Compound; Space group; Case; Method; Dual-sign Seebeck coefficient at 900 K [μV K⁻¹]
ilmenite-type CuVO3; R-3; temperature: 900, bands: hse06, doping: 19; Boltzmann transport in two models of scattering (r2SCAN's bands fitted to HSE06's, with spin-orbit coupling); 0.0